Simulation summary

## NiMnAs in No. 129
DFT-PBE results
formation energy: -0.24 eV/atom

## Fe5Li2S8 in No. 5
DFT-r2SCAN results
formation energy: -0.73 eV/atom